- clean Ru(0001), reaction Ru(tmm)(CO)3 → Ru(tmm)(CO)2* + CO* (Ru(tmm)(CO)3 = tricarbonyl(trimethylenemethane)ruthenium) at a full inhibitor layer of C6H6 (bound by C6H6 → C6H6*; 2.5 per nm²), less one molecule per cell,, supercell area of 1.57 nm²: rev-vdW-DF2//r2SCAN+rVV10 (remark: not checked against measurements) energy of the transition state with respect to the separated reactants -3.43 eV, activation energy from the adsorbed state 0.07 eV, inhibitor-induced shift in transition-state energy (inhibited minus uninhibited surface, each at its best site) -0.09 eV, ΔEr for forming the adsorbed products from the non-interacting reactants -3.85 eV
- clean Mo(110), reaction Ru(tmm)(CO)3 → C7H5O3Ru* + H* (by C-H scission; Ru(tmm)(CO)3 = tricarbonyl(trimethylenemethane)ruthenium) at a full inhibitor layer of butanal (bound by butanal → C4H7O* + ½ H2; 5.9 per nm²), less one molecule per cell,, supercell area of 1.54 nm²: optB88-vdW//r2SCAN+rVV10 (remark: not checked against measurements; an unconfirmed saddle; the inhibitors move aside, over an unknown barrier) energy of the transition state with respect to the separated reactants 1.69 eV, activation energy from the adsorbed state 2.17 eV, inhibitor-induced shift in transition-state energy (inhibited minus uninhibited surface, each at its best site) 5.97 eV
- a-Al₂O₃ slab with 7.2 surface OH per nm², reaction Mo(CO)6 → Mo(CO)5* + CO at a full inhibitor layer of benzotriazole (bound by benzotriazole + OH* → C6H4N3* + H2O; 3.6 per nm²), supercell area of 1.11 nm²: HSE06-D3(BJ)//r2SCAN+rVV10 (remark: not checked against measurements; from a constrained structure, not a true saddle; one patch of a glass that a learned potential made; the slab has a lower form) energy of the transition state with respect to the separated reactants 5.57 eV, activation energy from the adsorbed state 6.22 eV
- bare C54-phase TiSi₂(001), reaction Mo(cht)(CO)3 → Mo(cht)(CO)2* + CO* (Mo(cht)(CO)3 = tricarbonyl(cycloheptatriene)molybdenum), supercell area of 1.57 nm²: RPBE//r2SCAN+rVV10 (remark: r2SCAN+rVV10 missed its lab check on barriers; a structure isn't fully relaxed; its electronic state is in doubt; other bonds change too; the slab has a lower form) energy of the transition state with respect to the separated reactants -0.39 eV